Calculated properties

[LC-ωPBE-D3(BJ)/SMD//B3LYP-D4 with no outer waters and a literature proton hydration energy] the aqueous equilibrium [Fe(NO3)(H2O)5]⁺ ⇌ [Fe(NO3)(OH)(H2O)4] + H⁺, ligand, in any protonation state: nitrate (remark: the same calculation in ωB97M-V/SMD missed its lab check; the method's mean absolute error on like measurements is 4.1 log units): ionisation constant pKa at 25 °C = 10.4
[r2SCAN+rVV10] single NO molecule on suspended graphene with a one-ring hexavacancy whose 6 edge carbons are substituted by oxygen, in its physisorption well on the way in: maximum displacement of the membrane atoms = 0.02 angstrom, net spin magnetic moment μs = 1 μB
[r2SCAN meta-GGA] amorphous indium gallium oxide with an atomic In:Ga ratio of 2:1, O atom (bonded to 4 In; 3.99 Å from the defect) at an O vacancy holding one H (charge -1; as H on metal; the missing O was bonded to 2 In and 1 Ga; nearest metals Ga at 1.9 Å, In at 2.1 Å, In at 2.3 Å, In at 3.2 Å and Ga at 3.3 Å) (remark: not checked against measurements; a learned potential made the glass; metals trap two of the electrons, and in HSE06 such forms are almost never as stable as charge +1; without the cell's charged background, about 0.2 eV higher per unit of positive charge; with the core hole its sign may differ): initial-state oxygen 1s core-electron binding energy minus its mean value in the film without defects = -0.09 eV, initial-state O 1s core-level binding energy shift relative to the same atom in the defect-free structure = 0.10 eV
[PBEsol on HSE06 geometries] rutile TiO2 (P42/mnm), Ni on Ti's site, charge +2, spin 1, about Cs symmetry (remark: a lower, rearranged state exists; the ground state is unsure; not a gapped ground state in this method): total spin-up minus spin-down population of the Ni atoms = 0.13 electrons, total spin-up minus spin-down population of the O atoms = 2.01 electrons, total spin-up minus spin-down population of the Ti atoms = -0.14 electrons
[r2SCAN+rVV10] Pca2₁ Hf0.5Zr0.5O2, uniform switching through the tetragonal structure, (101) film, ε_biax = -1%, one quasirandom Hf16Zr16O64 cell: mean anion–cation relative displacement = 0.590 angstrom, effective charge per anion over the polarization reversal path = -1.97 e
[r2SCAN ΔSCF] amorphous multicomponent oxide with In, Ga and Zn cations in a mole ratio of 4:1:1, O atom (neighbours In at 2.08 Å (which has 4 O), In at 2.19 Å (5 O), In at 2.22 Å (5 O); 2.12 Å from the defect) at an O vacancy with one H 4.0 Å away (charge -1; as H on metal; the missing O was bonded to 4 In; the metals nearest to the vacant site are In at 1.7 Å, In at 1.9 Å, In at 2.0 Å, Zn at 3.7 Å and Ga at 3.8 Å) (remark: not checked against measurements; a learned potential made the glass; metals trap two of the electrons, and in HSE06 such forms are almost never as stable as charge +1; without the cell's charged background, about 0.2 eV higher per unit of positive charge): O 1s XPS binding energy shift vs. the mean over O atoms in the defect-free film = -0.82 eV
[rev-vdW-DF2] SiCl2SiCl3–Cl bond-breaking step Si2Cl6* → SiCl2SiCl3* + Cl* on Si-terminated Mo3Si(110) with 3.0 CO nm⁻² preadsorbed, in-plane cell area 1.35 nm² (remark: this method missed its lab check on clean surfaces' barriers; DFT didn't follow the whole path; it binds differently on the clean surface; the clean surface's value is doubtful): ΔEa,app (covered − clean), with gas-phase reference states = 0.02 eV
[r2SCAN with half a core hole] amorphous multicomponent oxide with In, Ga and Zn cations in a mole ratio of 3:2:1, hydroxyl's O at interstitial H (charge +1) (remark: such values missed their lab check; a learned potential made the glass; some sites include a lasting rearrangement of the glass): 1σ spread in the O K-edge centroid shift across 32 sites = 0.28 eV, shift of the intensity-weighted mean energy of the oxygen K-edge absorption from the same atom's defect-free value, averaged across the 3 sites where the absorber is bound to 1 Ga and 1 Zn = 1.25 eV, O K-edge NEXAFS centroid shift from the defect-free reference at the same atom, averaged over 4 sites with 2 In nearest neighbors = 1.33 eV, shift of the intensity-weighted mean energy of the oxygen K-edge absorption from the same atom's defect-free value, averaged across the 8 sites where the absorber is bound to 2 In and 1 Ga = 1.38 eV, shift of the intensity-weighted mean energy of the oxygen K-edge absorption from the same atom's defect-free value, averaged across the 4 sites where the absorber is bound to 2 In and 1 Zn = 1.29 eV, shift of the intensity-weighted mean energy of the oxygen K-edge absorption from the same atom's defect-free value, averaged across the 5 sites where the absorber is bound to 1 In and 1 Ga = 1.57 eV
[ωB97X-D3(BJ)] gas-phase reaction of RhH(PF3)3 with SiH2Cl2 giving the oxidative-addition product RhH(SiH2Cl)Cl(PF3)3: Hirshfeld partial charge on the Rh atom of the first reactant = -0.06 e, length of the silicon–chlorine bond that reacts in the second reactant = 2.04 angstrom, Mayer bond index for the Si-Cl bond that reacts in the second reactant = 1.18, Hirshfeld charge on Si in the second reactant = 0.35 e
[r2SCAN meta-GGA] diffusion of the Mo self-interstitial along the coincidence interface of tetragonal MoSi2(110) with Ti-terminated TiN(111), matched at 4:9 surface cells, rotated by 0.1°, TiN strained by 0.9% and 0.6% (remark: this method missed its lab check; an idealized interface; may depend on the cell's width; the defect's lowest form includes an antisite, and might come apart): segregation energy relative to the same defect in bulk MoSi2 (negative = favourable) = -2.84 eV
[r2SCAN+rVV10] clean Cu2O(111) surface, etch step SOCl2(g) → Cl (on 1 Cu) + SOCl (on 3 Cu), with the surface's Cu-Cu and Cu-Cu formed, and Cu-Cu, Cu-Cu, Cu-Cu and Cu-Cu parted (SOCl2 breaking its S-Cl bond), simulation cell of 1.24 nm² (remark: the surface is metastable, as it has a lower form): ZPE correction to ΔE_rxn (product relative to separated reactants) = 0.00 eV
[r2SCAN meta-GGA] vacant P site near the interface of pseudomorphic In0.5Ga0.5As on InP(001), 2.3 Å deep in InP, measured from interface 1, 4-fold coordinated by In (remark: one site in one model; the same calculation in HSE06 missed its lab check): effective correlation energy U_eff at charge state +2 = -0.42 eV, effective correlation energy U_eff at charge state +1 = 1.09 eV, effective correlation energy U_eff at charge state 0 = -0.11 eV, effective correlation energy U_eff at charge state -1 = 0.73 eV
[r2SCAN meta-GGA] a-InGaZnO4 cooled at a rate of 270 × 10¹² K/s, O atom (bonded to 1 In, 1 Ga and 1 Zn; 3.74 Å from the defect) at interstitial H (charge +1; as a hydroxyl; nearest metals Zn at 2.6 Å, In at 2.6 Å, In at 2.7 Å, Zn at 2.9 Å and Ga at 3.2 Å) (remark: not checked against measurements; a learned potential made the glass; includes a lasting rearrangement of the glass; without the cell's charged background, about 0.2 eV higher per unit of positive charge; with the core hole its sign may differ): initial-state oxygen 1s core-electron binding energy minus its mean value in the film without defects = 0.29 eV, initial-state O 1s core-level binding energy shift relative to the same atom in the defect-free structure = 0.02 eV
[rev-vdW-DF2//r2SCAN+rVV10] fluorinated Y2O3(111) surface of the bixbyite phase at a F coverage of 3.1 nm⁻², reaction Y* + 3 F* + TMEDA(g) → Y vacancy + YF3(TMEDA)(g) (TMEDA = tetramethylethylenediamine) at a top Y atom (originally bonded to 3 O and 3 F), surface area of 1.94 nm² per cell (remark: not checked against measurements): ΔE_rxn per atom removed (overall reaction) = 5.73 eV
[LAK on r2SCAN geometries] amorphous indium gallium oxide with an atomic In:Ga ratio of 1:5, O atom (bonded to 3 Ga; 2.68 Å from the defect) at an O vacancy with one H 2.9 Å away (charge -1; as H on metal; the missing O was bonded to 4 Ga; the metals nearest to the vacant site are Ga at 1.4 Å, Ga at 1.5 Å, Ga at 2.4 Å, Ga at 3.5 Å and Ga at 3.8 Å) (remark: such values missed their lab check; a learned potential made the glass; metals trap two of the electrons, and in HSE06 such forms are almost never as stable as charge +1): nuclear quadrupole coupling constant C_Q of ¹⁷O = 5.13 MHz
[transition-state theory on r2SCAN+rVV10] amorphous phase of Hf2Si2O5N2, reaction Hf-N + H2 → Hf-H + H-N of one molecule with one Hf-N bond, single typical site: bond length 2.41 Å, Hf under attack with 5 O and 3 N neighbors, departing N with 2 Si and 2 Hf neighbors and angles to the bond of 90°, 97° and 129° (remark: not checked against measurements; a learned potential made the glass; other bonds change too; rough, as the saddle's unstable mode wasn't resolved; the attacked bond doesn't fully break; the product is barely a minimum; no tunnelling or back reaction): decadic logarithm of the kinetic prefactor in s⁻¹ with the zero-point vibrational term at 25 °C = 12.6, decadic logarithm of the kinetic prefactor in s⁻¹ with the zero-point vibrational term at 400 °C = 12.4, decadic logarithm of the kinetic prefactor in s⁻¹ with the zero-point vibrational term at 900 °C = 12.2